Simulation summary

a dielectric-dependent hybrid + spin-orbit coupling predicts that PbTi0.25Ge0.75O3/CaSnO3 on SrTiO3(001) (remark: this method failed a lab check: barrier for electrons) has a conduction band step from PbTi0.25Ge0.75O3 to CaSnO3 of 0.873 eV.

r²SCAN gives CoNi3 (Pmma, orthorhombic) a modulus of elasticity in shear of 88 GPa and a Young's modulus of 234 GPa.

r2SCAN+rVV10 with HSE06 band edges gives Ca4As2O(001) with a Ca3PN(110) overlayer a valence band step from Ca4As2O to Ca3PN of 0.439 eV and a conduction band step from Ca4As2O to Ca3PN of 0.197 eV.

r2SCAN+rVV10 predicts that Er2O2Se(0001) on CaF2(111) has an ideal work of separation (W_sep) of 1.80 J m-2, a minimum atom–atom distance between film and substrate of 2.23 Å and an interfacial dipole of 0.193 eV.

r2SCAN+rVV10 gives ThP(100) on BaWO4(001) (remark: this method failed a lab check: work of separation) an ideal work of separation (W_sep) of 1.10 J m-2.

r2SCAN+rVV10 predicts that P-3m1 TiS2(0001) on Fm-3m BaF2(111) has an ideal work of separation (W_sep) of 0.269 J m-2, a minimum atom–atom distance between film and substrate of 2.85 Å and an interfacial dipole of 0.0612 eV.

r2SCAN+rVV10 predicts that LiF(100) on RuP2(101) has an ideal work of separation (W_sep) of 0.316 J m-2, a minimum atom–atom distance between film and substrate of 3.06 Å and an interfacial dipole of -0.365 eV.

r2SCAN+rVV10 predicts that P63/mmc Mg(0001) on P213 PdGa(100) has an ideal work of separation (W_sep) of 1.88 J m-2, a minimum atom–atom distance between film and substrate of 2.52 Å and a Φ(Mg) − Φ(PdGa) of -0.704 eV.